| crystal | symmetry | case | method | remark | result |
|---|---|---|---|---|---|
| single Ag adatom at an A step (with a square microfacet) of Al(111) | - | - | RPBE | the same calculation in r2SCAN+rVV10 missed its lab check on barriers | diffusion barrier for hops on the terrace above the step 0.089 eV; energy barrier for hops parallel to the step, at its lower edge 0.290 eV; step-edge crossing barrier for a downward hop, referenced to the adatom at the upper edge 0.082 eV; ESB for a descending hop (descent transition state relative to terrace transition state) -0.084 eV; exchange barrier for interlayer transport down the step, measured from the upper-edge site 0.106 eV; ES barrier for descent by exchange, E_saddle(step) − E_saddle(terrace) -0.061 eV |
| amorphous indium gallium zinc oxide with an atomic ratio of In:Ga:Zn = 3:1:1 | - | Ga atom (with a share of the trapped electrons; neighbours O at 1.89, 1.91 and 1.95 Å; nearest metal In at 2.66 Å; 1.62 Å from the defect) at an O vacancy holding one H (charge -1; as H on metal; the missing O was bonded to 3 In and 1 Ga; nearest metals Ga at 1.6 Å, In at 1.8 Å, In at 2.3 Å, In at 2.7 Å and In at 3.4 Å) | HSE06 on r2SCAN geometries | such values missed their lab check; a learned potential made the glass; metals trap two of the electrons, and in HSE06 such forms are almost never as stable as charge +1 | nuclear quadrupole coupling constant C_Q of ⁷¹Ga -20.2 MHz; quadrupole asymmetry parameter η 0.89 |
| gas-phase protolysis NbCp(CO)4 + HCl → NbCl(CO)4 + CpH | - | - | PBE0-D3(BJ)//ωB97X-D3(BJ) | the same calculation in ωB97M-V missed its lab check on activation energies; a lower saddle may exist | enthalpy barrier at 298 K with respect to the free reactants on the singlet potential energy surface 136.4 kJ mol⁻¹ |
| amorphous In-Ga-O with In:Ga = 2:1 | - | Ga atom (neighbours O at 1.83, 1.86, 2.08 and 2.11 Å; H at 1.54 Å; nearest metal In at 3.20 Å; 1.54 Å from the defect) at an O vacancy holding two H (charge 0; as two H on metals; the missing O was bonded to 1 In and 2 Ga; nearest metals Ga at 1.9 Å, Ga at 2.0 Å, In at 2.5 Å, In at 3.1 Å and In at 3.3 Å) | r2SCAN ΔSCF | not checked against measurements; a learned potential made the glass | Ga 2p XPS binding energy shift vs. the mean over Ga atoms in the defect-free film -0.36 eV |
| m-zirconia | - | La-on-Zr substitution paired with an Y-on-Zr substitution, charge -1, spin 1/2, about C1 symmetry, nucleus: La with 7 O at 2.26 to 2.45 Å, part of the defect, 2.31 Å from the atom with the most spin | DFT-HSE06 | this charge is never the stable one | integrated spin magnetization in the atom's Voronoi volume 0.031 electrons; atomic s spin population ρs (PAW sphere) 0.004 electrons; integrated p spin density inside the atomic PAW sphere 0.020 electrons; atomic d spin population ρd (PAW sphere) 0.006 electrons; f component of the site's PAW-sphere spin magnetisation 0.004 electrons |
| amorphous In-Zn-O with In:Zn = 1:3 | - | In atom (with a share of the trapped electrons; neighbours O at 2.14, 2.15, 2.26 and 2.42 Å; nearest metal In at 2.84 Å; 2.02 Å from the defect) at an O vacancy holding one H (charge -1; as H on metal; the missing O was bonded to 3 In and 1 Zn; nearest metals In at 1.6 Å, In at 2.0 Å, Zn at 2.3 Å, In at 2.7 Å and In at 3.6 Å) | LAK on r2SCAN geometries | such values missed their lab check, which had only other elements; a learned potential made the glass; it may ionize in a larger cell; metals trap two of the electrons, and in HSE06 such forms are almost never as stable as charge +1; the sign means little, as η is near 1 | ¹¹⁵In quadrupolar coupling constant C_Q 222 MHz; quadrupole asymmetry parameter η 0.91 |
| CuAu-type In₀.₅Ga₀.₅As | - | Ag-on-Ga substitution, In and Ga in alternate (001) planes (the real alloy is mostly random), charge -2, atom: In with 4 As at 2.58 to 2.64 Å, 4.2 Å from the defect | PBEsol ΔSCF on r2SCAN geometries | such values missed their lab check, which had only other elements; one k-point can split like atoms by about 0.3 eV | EB(In 3d) − EB(In 3d, perfect crystal) -0.48 eV |
| hydroxylated monoclinic HfO2(-111), with 2.3 terminal OH and 2.3 bridging OH per nm² | - | reaction O-H* + SiH4 → O-SiH3* + H2 (first ligand exchange), 1.31 nm² cell | r2SCAN+rVV10 | - | theoretical gap between the highest occupied and lowest unoccupied levels of the unreacted thin slab (surface states included) 4.84 eV; theoretical HOMO–LUMO gap of the thin slab after reaction (including surface states, any gaseous by-product removed) 4.81 eV |
| diamond cubic silicon | Fd-3m, #227 | substitutional S impurity paired with the Ni interstitial, lowest formation energy configuration for each q | DFT-r2SCAN | - | ε(0/+) − Ev 0.30 eV; pressure coefficient of the (+1/0) charge transition level with respect to the valence band edge -18 meV/GPa; pressure coefficient of the depth of the (+1/0) charge transition level below the conduction band edge 0 meV/GPa |
| amorphous In-Ga oxide (In:Ga = 3:1) | - | O atom (bonded to 2 In and 1 Ga; 2.75 Å from the defect) at interstitial H (charge +1; as a hydroxyl; nearest metals Ga at 2.2 Å, In at 2.6 Å, In at 3.0 Å, Ga at 3.1 Å and In at 3.2 Å) | DFT-r2SCAN | not checked against measurements; a learned potential made the glass; without the cell's charged background, about 0.2 eV higher per unit of positive charge; with the core hole its sign may differ | initial-state O 1s core-level binding energy shift relative to the O average in the defect-free film -0.42 eV; O 1s BE shift (initial state only, same atom, defective minus pristine) 0.01 eV |
| copper | Fm-3m, #225 | (111) cleavage through a layer of substitutional Ag on Cu sites, 6.03 Ag atoms/nm² (1 per 3 primitive surface cells), charge-neutral supercell, cleaved between atomic layers 2.06 Å apart | RPBE on rescaled r2SCAN geometries | not checked against measurements | relaxed W_sep (total for the two surfaces) 1.80 J/m^2 |
| one Br atom on free-standing bicrystalline graphene with a 21.8° misorientation (pentagon-heptagon tilt boundary) | - | - | transition-state theory on rev-vdW-DF2 on r2SCAN+rVV10 geometries | not checked against measurements; bonds of the sheet break open; a lower site may be missing; the atom probably desorbs more easily than it passes; rough, by a factor of ten or more; no tunnelling | common logarithm of the rate per second of passage over the barrier through the sheet, from where it lands, at 25 °C -160.1; common logarithm of the rate per second of passage over the barrier through the sheet, from where it lands, at 400 °C -65.0 |
| α-quartz germanium dioxide | P3₁21, #152 | Y-on-Ge substitution, charge 0, spin 1/2, about C1 symmetry, nucleus: Ge with 4 O at 1.70 to 1.77 Å, 4.03 Å from the atom with the most spin | r2SCAN on HSE06 geometries | a lower, rearranged state exists | ⁷³Ge quadrupolar coupling constant 29.6 MHz; integrated spin magnetization in the atom's Voronoi volume -0.001 electrons |
| Zr on Mo's site beside O on S's site in free-standing monolayer 2H-MoS2 | - | - | dielectric-dependent range-separated hybrid r2SCAN | such values missed their lab check | ε(0/+) − Ev 0.24 eV; Ec − ε(0/+) 2.52 eV; ε(+1/0) vs. vacuum -6.42 eV; ε(−/0) − Ev 1.20 eV; Ec − ε(−/0) 1.55 eV; ε(0/-1) vs. vacuum -5.45 eV |
| alpha-Al2O3 | R-3c | C on O's site next to Zr on Al's site, charge 0, spin 1/2, about C1 symmetry, nucleus: Al with 5 O at 1.87 to 2.05 Å and 1 C at 1.92 Å, 1.92 Å from the atom with the most spin | DFT-HSE06 | the isotropic part lacks core polarization | smallest-magnitude principal value of the ²⁷Al hyperfine tensor -34.2 MHz; principal ²⁷Al hyperfine coupling of second-largest magnitude -35.4 MHz; largest-magnitude principal value of the ²⁷Al hyperfine tensor -36.3 MHz |
| alpha-gallium nitride | - | B-on-Ga substitution paired with a Mn-on-Ga substitution, charge +2, spin 1, about Cs symmetry, nucleus: Mn with 4 N at 1.69 to 1.85 Å, part of the defect and with the most spin | DFT-HSE06 | - | integrated spin magnetization in the atom's Voronoi volume 2.167 electrons; atomic s spin population ρs (PAW sphere) 0.015 electrons; integrated p spin density inside the atomic PAW sphere -0.001 electrons; atomic d spin population ρd (PAW sphere) 2.123 electrons |
| Al₀.₂₅Ga₀.₇₅N grown pseudomorphically on GaN(0001) | - | Al atom (bonded to 3 N at 1.85 Å; 2.1 Å from the defect's centre; 1.4 Å into the Al0.25Ga0.75N from the interface at the Ga face (0001) of GaN) at an N vacancy (charge +1; 3.5 Å into the Al0.25Ga0.75N from the interface at the Ga face (0001) of GaN) in a stack | DFT-HSE06 | one small model of the interface; the alloy is an ordered stand-in | IAO-derived net atomic charge q(Al) in the ground state 1.00 e |
| BN | F-43m | C on N's site next to Si on B's site, in its lowest form at each charge | DFT-HSE06 | not checked against measurements | hydrostatic strain-induced shift in formation energy for charge state q = 0 at ΔV/V = -1.5% 324 meV; hydrostatic strain-induced shift in formation energy for charge state q = 0 at ΔV/V = +1.5% -315 meV; formation energy shift for q = 0 under -2% in-plane biaxial strain on (001), energetically preferred orientation 676 meV; formation energy shift for q = 0 under +2% in-plane biaxial strain on (001), energetically preferred orientation -652 meV; formation enthalpy change of the defect in charge state 0 with uniaxial loading along [110] to -1% strain, preferred orientation 167 meV; formation enthalpy change of the defect in charge state 0 with uniaxial loading along [110] to +1% strain, preferred orientation -168 meV |
| bixbyite indium oxide | Ia-3, #206 | C-on-O substitution paired with a Ga-on-In substitution, charge +3, spin 1/2, on the In site with 6 O at a mean 2.19 Å, about C1 symmetry, nucleus: In with 5 O at 2.06 to 2.17 Å, 3.53 Å from the atom with the most spin | PBEsol on HSE06 geometries | probably depends on the cell's size | CQ(¹¹⁵In) 69.7 MHz; integrated spin magnetization in the atom's Voronoi volume 0.032 electrons |
| CO decomposition (CO* → C* + O*) on Ni/Si-terminated NiSi(111) predosed with 8.6 CO per nm² | - | surface cell area 1.16 nm² | harmonic transition-state theory on r2SCAN+rVV10//rev-vdW-DF2 | the same calculation in rev-vdW-DF2 missed its lab check on clean surfaces' barriers; the barrier may be far too high, as the path may not begin at the reactant's lowest pose; the surface itself rearranges; the layer rearranges into a higher form than its reference, and a lower one may exist | decadic logarithm of the reactive sticking coefficient at 300 °C in the absence of blocking by the layer -12.4 |
| S on Si's site near the interface of pseudomorphic Si0.75Ge0.25 on Si(001) | - | Si₀.₇₅Ge₀.₂₅ side of interface 1, d = 3.3 Å | DFT-HSE06 | one site in one model; this method missed its lab check | ε(+2/+1) − E_VBM, Si₀.₇₅Ge₀.₂₅ 0.22 eV; ε(+1/0) − E_VBM, Si₀.₇₅Ge₀.₂₅ 0.71 eV |
| pristine AlN (10-10) facet | - | surface Al atom (bonded to H and 3 N; 0.1 Å above the adsorbate-free surface's top heavy atom; one of 2 alike) beside reacted trisilylamine (split into H7NSi3 (on N) and 2 × H (on Al)), adsorbed at an areal density of 1.08/nm² | PBEsol ΔSCF on r2SCAN+rVV10 geometries | its lab check passed, but had no case like this; other products may be lower | ΔBE(Al 2p3/2) vs. the substrate peak 0.35 eV |
| Si-O scission by H₃PO₄(aq) in Si(OH)₃-OTi(OH)₃ (Ti silicate cluster) | - | microsolvated by 3 extra waters, 1 mol/L etchant, associative route | LC-ωPBE-D3(BJ)/SMD//B3LYP-D4 | this method missed its lab check; includes the metal's uptake of water; the metal may hold too few waters; forms with a further bridge, which can be much lower, were left out | ΔG of the reactant complex vs. separated reactants (25 °C) -16.5 kJ mol⁻¹; Gibbs free energy of the first transition state (Si-O bond formation) relative to the separated reactants at 25 °C 23.5 kJ mol⁻¹; free energy ΔG of the reaction intermediate referenced to infinitely separated reactants (adduct, 25 °C) 17.5 kJ mol⁻¹; ΔG(isolated reactants → transition state 2) for cleavage of the Si–O bond at 25 °C 37.7 kJ mol⁻¹; free energy of the product complex with respect to the isolated reactants at 25 °C -0.7 kJ mol⁻¹ |
| amorphous SiO2 with 4.1 OH per nm² | - | reaction O-H* + O-Ni(C5H5)* → (O)2Ni* + CpH (later ligand exchange; following O-H* + NiCp2 → O-Ni(C5H5)* + CpH; the grafted Ni is bonded to one O and one OH of the surface), 1.45 nm² cell | transition-state theory on RPBE//r2SCAN+rVV10 | r2SCAN+rVV10 missed its lab check on barriers; a higher saddle may lie on the way; a lower path may exist; one patch of a glass that a learned potential made | common logarithm of the reaction rate constant over the barrier (s⁻¹) at T = 100 °C -3.9; common logarithm of the reaction rate constant over the barrier (s⁻¹) at T = 200 °C -0.4; common logarithm of the reaction rate constant over the barrier (s⁻¹) at T = 300 °C 1.9; common logarithm of the reaction rate constant over the barrier (s⁻¹) at T = 400 °C 3.5 |